Calculated properties

Compound & System & Method & Remark & Quadrupole coupling C_Q of ¹¹⁵In [MHz] \\
\hline
a-InGaZnO₄ at a low density of 5.24 g/cm³ & In atom (bonded to 5 O at 2.05 to 2.35 Å), defect-free, melt-quenched sample 3 & LAK on r²SCAN geometries & such values missed their lab check, which had only other elements; a learned potential made the glass & 111 \\